Computed values

When B diffusion along the Σ7 (21-30)[0001] symmetric tilt grain boundary in hcp Ru is calculated with RPBE (remark: the same calculation in r2SCAN missed its lab check), the activation energy including any defect formation (along [0001]) is 1.06 eV, the activation energy including any defect formation (along [4-510]) is 2.12 eV, the activation energy in the easiest direction minus the bulk's is -0.60 eV and the activation energy in the easiest direction minus the bulk's, plus the segregation energy is -2.36 eV.